Simulation summary

[r2SCAN] diffusion of the pair of substitutional P and a vacancy on Si sites along the (011) twin boundary in C54 TiSi2, a, b, c in order of increasing length (remark: not checked against measurements): defect formation energy at the boundary minus that of the same defect in bulk TiSi2 = -0.44 eV
[PBEsol] diffusion of the interstitial F along the coincidence interface of C54 TiSi2(001) with Si-terminated 3C-SiC(111), coincidence cell of 3:7 surface cells, in-plane misorientation 10.7°, SiC slab strained by 1.6% and 1%, a axis shortest and c axis longest (remark: the same calculation in r2SCAN missed its lab check; an idealized interface; some host atoms leave their sites in the lowest form): defect formation energy at the boundary minus that of the same defect in bulk TiSi2 = -1.82 eV
[r2SCAN+rVV10] diffusion of the pair of substitutional S and a vacancy on Si sites along the coincidence interface of C54 TiSi2(001) with two sheets of graphene, matched at 1:4 surface cells, rotated by 0.1°, graphene strained by -2.8% and -3.4%, with a the shortest axis and c the longest (remark: the same calculation in r2SCAN missed its lab check; an idealized interface): defect formation energy at the boundary minus that of the same defect in bulk TiSi2 = -3.03 eV